First-principles data

## product complex for the gas-phase ligand-exchange reaction SiHCl3 + Ga(CH3)3 → SiHCl2CH3 + Ga(CH3)2Cl, singlet
ωB97X-D3(BJ) results
entropy relative to the separated reactants at 298 K and 1 bar: -155.0 J/(mol K)
bond length d_Cl–Ga of the additional bond between the two reacting species: 2.70 angstrom
Mayer bond order of the extra chlorine–gallium bond connecting the two reactant fragments: 0.21
net charge of the first reactant fragment from Hirshfeld population analysis: -0.11 e

## amorphous In-Ga oxide (In:Ga = 1:5), Ga atom (bonded to 4 O; 3.72 Å from the defect) at interstitial H (charge +1; as a hydroxyl; nearest metals Ga at 2.4 Å, Ga at 2.6 Å, Ga at 2.7 Å, In at 2.8 Å and In at 2.9 Å)
r²SCAN results
remark: not checked against measurements; a learned potential made the glass; without the cell's charged background, about 0.2 eV higher per unit of positive charge; with the core hole its sign may differ
initial-state contribution to the Ga 1s binding energy shift from the average over Ga atoms in the defect-free film: 0.16 eV
initial-state contribution to the Ga 1s binding energy shift, referenced to the same atom with no defect present: -0.09 eV

## amorphous InGaO_x (In/Ga = 2/1), O atom (bonded to 3 In and 1 Ga; 3.14 Å from the defect) at two interstitial H from a split H2 (charge 0; as one H on metal and a hydroxyl; the metals nearest to either H are In at 1.8 Å, Ga at 2.6 Å, In at 2.7 Å, In at 2.7 Å and In at 2.8 Å)
LAK on r2SCAN geometries results
remark: such values missed their lab check; a learned potential made the glass
¹⁷O quadrupolar coupling constant C_Q: -1.91 MHz

## atomic Cl adsorbed on Co/Si-terminated CoSi(100) precovered with 1.3 iPr-amd per nm², 1.56 nm² cell, iPr-amd: N,N'-diisopropylacetamidinate
rev-vdW-DF2 results
adsorbate net charge from Bader charge analysis: -0.59 e
adsorbate-induced work function change: 0.14 eV
highest adsorbate normal-mode frequency (harmonic approximation): 216 cm-1

## reaction Al(MeCp)I2* → AlI2* + (MeCp)* on Al-terminated D023-ZrAl3(110)
RPBE//rev-vdW-DF2 results
activation barrier relative to the adsorbed reactant: 0.20 eV
saddle-point energy with respect to the gaseous reactant: -0.80 eV

## SiH3Cl* → SiH3* + Cl* on NiSi2(111), Si-terminated, 1.7 PF3 nm⁻² precoverage, 1.15 nm² cell
RPBE//rev-vdW-DF2 results
remark: not checked against measurements; an adsorbed state may be short-lived
surface reaction energy ΔE, each adsorbate in its own cell: -0.99 eV

## rock salt Al0.75Sc0.25N with compensating vacancies on 2.08% of the cation sites and compensating vacancies on 2.08% of the N sites, stress-free, one quasi-random Al35Sc12N47 cell
LDA results
a-axis length: 4.142 angstrom

## amorphous-phase Ga2O3, Ga atom (bonded to 5 O; to 4 O without the defect; 3.98 Å from the defect) at interstitial H (charge -1; as H on metal; nearest metals Ga at 1.6 Å, Ga at 1.8 Å, Ga at 2.8 Å, Ga at 2.8 Å and Ga at 3.0 Å)
r²SCAN results
remark: not checked against measurements; a learned potential made the glass; usually not the lowest form at this charge; includes a lasting rearrangement of the glass; without the cell's charged background, about 0.2 eV higher per unit of positive charge; with the core hole its sign may differ
initial-state contribution to the Ga 1s binding energy shift from the average over Ga atoms in the defect-free film: 0.02 eV
initial-state contribution to the Ga 1s binding energy shift, referenced to the same atom with no defect present: -0.03 eV

## single Ca atom inserted into an amorphous SiCN:H network with 21 at.% H, charge 0, mean over cells' lowest sites
r2SCAN+rVV10 on r2SCAN geometries results
remark: not checked against measurements; the glass is a bond-switching model; the guest binds to a flaw of the glass in some cells; the glass settled further in some cells
E_sol (ref. bulk Ca): -3.61 eV
solution energy relative to a free calcium atom: -5.84 eV

## amorphous SiO2 surface with 4.1 fluorine atoms per square nanometer, etch step (*O)2SiF2 + HCl(g) → (*O)SiClF2 + *OH (HCl breaking the Si-O back bond; once the site has reacted with 1 HF), at the Si that starts bonded to F at 1.56, F at 1.57, O at 1.60 and O at 1.60 Å, whose 1.60 Å bond breaks, 1.45 nm² cell
RPBE//r2SCAN+rVV10 results
remark: r2SCAN+rVV10 missed its lab check on barriers; one patch of a glass that a learned potential made; one site of one small amorphous model; the surface is metastable, as it has a lower form
activation barrier relative to the adsorbed reactants: 1.59 eV
relative TS energy (separated reactants = 0): 1.63 eV
reverse barrier height: 1.26 eV
overall E_a (max. rise from any state to a later state): 1.63 eV

## combined attack of H3PO4 and H3O⁺ on a Si(CH3)3-NHSiH3 cluster representing SiCN with Si–N bond rupture in aqueous medium, 3 further explicit waters, etchant at 1 mol/L, its parts already together, direct path with no adduct
ωB97M-V/SMD//B3LYP-D4 results
remark: this method missed its lab check; ωB97M-V's Si-N barriers are far below those from measured etch rates
gas-phase electronic contribution to the activation free energy at 25 °C: 14.2 kJ/mol
solvation contribution to the Gibbs free energy of activation (implicit solvent, 25 °C): 14.2 kJ/mol
ΔZPE term of the free-energy barrier ΔG‡ at 25 °C: -4.4 kJ/mol
thermal enthalpy contribution to ΔG‡ at 25 °C: -1.4 kJ/mol
−TΔ‡S (25 °C): 3.2 kJ/mol

## Si replacing a dangling-bond Al atom whose three back-bonds go to N, near the Si3N4/Al0.25Ga0.75N interface on the polar faces of Al0.25Ga0.75N, 0.7 Å into the Al0.25Ga0.75N from interface 1, the metal face, (0001), of Al0.25Ga0.75N against Si3N4
r²SCAN results
remark: one site in one model; the defect moves or rebonds away from this site; the same calculation in HSE06 missed its lab check
energy of the +2/+1 transition level relative to the valence-band edge of Al0.25Ga0.75N: 1.49 eV

## normal spinel MgAl2O4, Nb-for-Al substitution (Nb_{Al})
HSE06 results
maximum stable charge state: 2 e
minimum stable charge q_min: -1 e

## amorphous Y2Si2O7, one triplet O2 molecule, at one cell's lowest site, centred 2.44 Å from the nearest atom of the undisturbed glass, closest contact O to Y 2.51 Å
PBE0-D3(BJ) on r2SCAN+rVV10 geometries results
remark: not checked against measurements; a learned potential made the glass; the search can miss sites where the gas takes an electron or reacts
binding energy of the dissolved species in the host (free gas as zero, negative if bound): 0.52 eV

## amorphous GaZnO_x (Ga/Zn = 1/5), Zn atom (bonded to 3 O; 2.81 Å from the defect) at an O vacancy holding two H (charge 0; as two H on metals; the missing O was bonded to 1 Ga and 3 Zn; nearest metals Zn at 1.6 Å, Ga at 2.0 Å, Zn at 2.2 Å, Zn at 2.3 Å and Ga at 3.3 Å)
r²SCAN results
remark: not checked against measurements; a learned potential made the glass; with the core hole its sign may differ
initial-state contribution to the Zn 1s binding energy shift from the average over Zn atoms in the defect-free film: 0.64 eV
initial-state contribution to the Zn 1s binding energy shift, referenced to the same atom with no defect present: -0.01 eV

## a-In–Ga–Zn–O with cation ratio In:Ga:Zn = 1:3:2, Zn atom (bonded to 4 O; 3.92 Å from the defect) at an O vacancy holding two H (charge 0; as two H on metals; the missing O was bonded to 1 Ga and 3 Zn; nearest metals Zn at 1.7 Å, Zn at 2.0 Å, Ga at 2.3 Å, Zn at 2.9 Å and Ga at 3.2 Å)
r²SCAN results
remark: not checked against measurements; a learned potential made the glass; with the core hole its sign may differ
initial-state contribution to the Zn 1s binding energy shift from the average over Zn atoms in the defect-free film: -0.74 eV
initial-state contribution to the Zn 1s binding energy shift, referenced to the same atom with no defect present: -0.74 eV

## PtAl2 (Fm-3m, cubic), B interstitial (B_{i}), B takes a site of Pt and pushes that atom out, under 1 bar each of B2H6 and H2, if no compound forms
r²SCAN results
remark: not checked against measurements; the lowest interstitial has a host atom off its site, which may take a high barrier to reach; in the undisturbed crystal it would dissolve less, bind to vacancies much more strongly and perhaps move faster
base-10 logarithm of the solid solubility of boron at 100 °C in atoms per matrix atom: -12.6
base-10 logarithm of the solid solubility of boron at 400 °C in atoms per matrix atom: -4.3

## atomic nitrogen on the (0001) surface of ferromagnetic cobalt, the most weakly bound atom of an adsorbed layer of 10.5 N atoms/nm² (5 per cell), with the others left on the surface, most stable site
rev-vdW-DF2 results
lowest of the three vibrational frequencies of N (host atoms fixed): 483 cm-1
middle of the three vibrational frequencies of N (host atoms fixed): 572 cm-1
vibrational wavenumber of N in the frozen host (highest of its three modes): 598 cm-1

## C (Fd-3m, cubic), Be–Al defect pair (Be_{C}–Al_{C}), charge +1, spin 1, about C3v symmetry, nucleus: Al with 1 Be at 1.94 Å and 6 C at 1.96 to 2.14 Å, part of the defect, 1.96 Å from the atom with the most spin
r2SCAN on HSE06 geometries results
²⁷Al nuclear quadrupole coupling constant (NQCC): -6.52 MHz
local spin population from Voronoi analysis: 0.077 electrons

## amorphous In-Ga-Zn oxide (In:Ga:Zn = 1:4:1), In atom (bonded to 6 O; 3.01 Å from the defect) at interstitial H (charge -1; as a hydroxyl; nearest metals Ga at 2.4 Å, Ga at 2.6 Å, Zn at 2.7 Å, Ga at 2.8 Å and In at 3.0 Å)
LAK on r2SCAN geometries results
remark: such values missed their lab check, which had only other elements; a learned potential made the glass; it may ionize in a larger cell; metals trap two of the electrons, and in HSE06 such forms are almost never as stable as charge +1
¹¹⁵In nuclear quadrupole coupling constant (C_Q): 169 MHz

## single Mg atom adsorbed on bare Ge(100) in the p(2×2) asymmetric-dimer reconstruction, unreacted with the surface
PBEsol results
remark: the same calculation in r2SCAN+rVV10 missed its lab check
single-atom adsorption strength relative to the gas-phase atom (higher = more strongly bound): 1.78 eV

## monoclinic ZrO2 (P21/c), Al on Zr's site next to Ga on Zr's site, charge 0, atom: O with 1 O at 1.50 Å and 1 Al at 1.86 Å, 1.9 Å from the defect
r²SCAN results
ground-state q_Bader(O): -0.79 e
defect-induced change in the Bader charge on oxygen: 0.51 e

## diffusion of the pair of substitutional Sb and a vacancy on Si sites in bulk tetragonal MoSi2
RPBE results
remark: the same calculation in r2SCAN missed its lab check
energy barrier for migration: 0.89 eV

## zinc-doped Hf0.5Zr0.5O2 in the polar Pca2_1 phase, Zn on 3.12% of cation sites with compensating V_O on 1.56% of O sites, (111) film at 0% biaxial strain, one quasi-random Zr16Hf15ZnO63 cell, uniform polarization reversal with oxygen crossing the cation planes, through Pbcm
PBEsol results
remark: the same calculation in r2SCAN+rVV10 missed its lab check; real films switch at far lower fields
homogeneous-switching coercive field from the path's steepest slope, forward: 16.4 MV/cm
intrinsic E_c from the steepest slope of the path (backward): 15.8 MV/cm